## Nb5VMo2 (C2, No. 5)
PET-OMAD-S (machine-learned potential) results
shear modulus (Hill average): 45.65 GPa
Young's modulus (Hill average): 125.9 GPa
highest zone-centre vibration of the computed cell: 239.0 cm⁻¹
energy of mixing from V3Mo and Nb3Mo in the Immm structure: 21.57 meV/atom
Poisson's ratio (Hill average): 0.379
longitudinal speed of sound in a polycrystal: 5.116 km/s

## B2Ga2Al3Sb7 (R3m, No. 160)
PET-OMat-S (machine-learned potential) results
formation energy: 0.15 eV per atom

## Zr3PtGa5 (P-62m)
DFT-PBEsol results
resistivity at 300 K: 100.2 μΩ cm

## YHfAl (P4/nmm, No. 129)
DFT-r2SCAN results
formation energy: -0.28 eV per atom